DFT results

Ca2AsPS6 (R3) was studied in SCAN (remark: doubtful: it includes the strain energy of another functional's geometry), where its ΔH_mix relative to CaPS3 (R-3) and CaAsS3 (R-3) equals 3.575 meV/atom.